Formula	Method	r(Te-Si), leaving ligand, reactant geometry [Å]	Total bond order to the leaving ligand (Wiberg-Mayer analysis)	Relaxed force constant of the breaking bond [N/m]	net Bader charge on the leaving group in the reactant [e]	Vertical electronic dissociation energy (unrelaxed fragments) [kJ/mol]
gas-phase reaction TeH(SiMe3) → TeH + SiMe3	PBE0-D3(BJ)	2.519	0.95	152	0.53	311